{"formula": "Cu₂HgO₄", "sg": "P1̄, triclinic", "xc": "Slack's formula on r2SCAN's elastic constants", "κ_lat at 300 K from Slack's equation [W/mK]": 0.8}
{"formula": "pseudobrookite-type FeTi₂O₅", "xc": "Slack's formula on r2SCAN+U's elastic constants", "κ_lat at 300 K from Slack's equation [W/mK]": 5.0}